DFT results

Within r²SCAN+rVV10, V4CTe5 (space group C2/m) is found to have a mean Bader charge (V) of 1.20 e, a mean Bader charge (C) of -1.86 e and a mean Bader charge (Te) of -0.59 e.
Within r²SCAN, AgCuSbS4 (space group Imma) is found to have a mean Bader charge (Ag) of 0.47 e, a mean Bader charge (Cu) of 0.75 e, a mean Bader charge (Sb) of 1.65 e and a mean Bader charge (S) of -0.72 e.
Within r²SCAN, Na5CuO4 (space group P4/nmm, No. 129) is found to have a mean Bader charge (Na) of 0.85 e, a mean Bader charge (Cu) of 1.03 e and a mean Bader charge (O) of -1.32 e.
Within r²SCAN+U, NaUO3 (space group Pnma) is found to have a mean Bader charge (Na) of 0.89 e, a mean Bader charge (U) of 2.84 e and a mean Bader charge (O) of -1.24 e.
RaPdF4 (space group Cmc21, No. 36) was studied in r²SCAN, where its mean Bader charge (Ra) equals 1.78 e, its mean Bader charge (Pd) equals 1.27 e and its mean Bader charge (F) equals -0.76 e.
Ca2FeWO6 (space group P-1, No. 2) was studied in r²SCAN+U, where its mean Bader charge (Ca) equals 1.62 e, its mean Bader charge (Fe) equals 1.51 e, its mean Bader charge (W) equals 3.18 e and its mean Bader charge (O) equals -1.32 e.
Ba3Ag4 (space group C2/m, No. 12) was studied in r²SCAN, where its mean Bader charge (Ba) equals 1.17 e and its mean Bader charge (Ag) equals -0.88 e.
double perovskite Ba2ZnOsO6 was studied in r²SCAN, where its mean Bader charge (Ba) equals 1.60 e, its mean Bader charge (Zn) equals 1.42 e, its mean Bader charge (Os) equals 2.48 e and its mean Bader charge (O) equals -1.18 e.
CaZrBi2 (space group R-3m, No. 166) was studied in r²SCAN+rVV10, where its mean Bader charge (Ca) equals 1.38 e, its mean Bader charge (Zr) equals 1.54 e and its mean Bader charge (Bi) equals -1.46 e.
Within r²SCAN+rVV10, Cs2PdBi2 (space group Cmcm) is found to have a mean Bader charge (Cs) of 0.70 e, a mean Bader charge (Pd) of -0.51 e and a mean Bader charge (Bi) of -0.44 e.
Within r²SCAN+U, LiGd2MoO6 (space group C2/m, No. 12) is found to have a mean Bader charge (Li) of 0.90 e, a mean Bader charge (Gd) of 2.16 e, a mean Bader charge (Mo) of 2.61 e and a mean Bader charge (O) of -1.31 e.
Cs3Na3MgI8 (space group R-3m, No. 166) was studied in r²SCAN+rVV10, where its mean Bader charge (Cs) equals 0.81 e, its mean Bader charge (Na) equals 0.87 e, its mean Bader charge (Mg) equals 1.68 e and its mean Bader charge (I) equals -0.84 e.
Within r²SCAN, NiRuAs6 (space group C2/m, No. 12) is found to have a mean Bader charge (Ni) of 0.12 e, a mean Bader charge (Ru) of 0.00 e and a mean Bader charge (As) of -0.02 e.
Within r²SCAN, Zn3(AsO4)2 (space group C2/c, No. 15) is found to have a mean Bader charge (Zn) of 1.40 e, a mean Bader charge (As) of 2.85 e and a mean Bader charge (O) of -1.24 e.
HfNiAu (space group I4mm, No. 107) was studied in r²SCAN, where its mean Bader charge (Hf) equals 1.74 e, its mean Bader charge (Ni) equals -0.59 e and its mean Bader charge (Au) equals -1.15 e.
Within r²SCAN+rVV10, Cs2NbSCl5 (space group I4mm) is found to have a mean Bader charge (Cs) of 0.87 e, a mean Bader charge (Nb) of 2.29 e, a mean Bader charge (S) of -0.75 e and a mean Bader charge (Cl) of -0.66 e.